Calculated properties

Crystal	Space group	Case	Theory	E_form [eV]
GeSi4	I41/a, No. 88	neutral missing Si atom, supercell of 40 atoms, under silicon-rich conditions	DFT (PBEsol)	3.33
RhCo2Al4 intermetallic	R-3m, No. 166	neutral missing Rh atom, 28-atom supercell, referenced to the pure elements	r2SCAN+rVV10	2.82